crystal & space group & system & functional & remark & result \\
\hline
a-HfO2 on a-In2O3 & - & Hf atom (bonded to 6 O at 2.02 to 2.23 Å; 3.3 Å from the defect's centre; 0.6 Å into the amorphous HfO2 from the interface) at an O vacancy with added N (charge +5; 1.6 Å into the amorphous In2O3 from the interface) in a stack & r2SCAN ΔSCF on HSE06 geometries & atoms' shifts narrowly missed their lab check; one small model of the interface; includes a wider rearrangement of the stack; atoms move off their sites; the frozen core made Hf's shifts 21% too large in test molecules & change in the same atom's Hf 4f binding energy on introducing the defect 0.62 eV \\
monoclinic HfO2 & P21/c & La on Hf's site next to interstitial Cu, charge -2, atom: Hf with 7 O at 2.12 to 2.29 Å and 1 Cu at 2.58 Å, 2.6 Å from the defect & PBEsol ΔSCF on r2SCAN geometries & such values missed their lab check, which had only other elements; the frozen core may make Hf's shifts 10 to 20% too large & EB(Hf 4f) − EB(Hf 4f, perfect crystal) -1.12 eV \\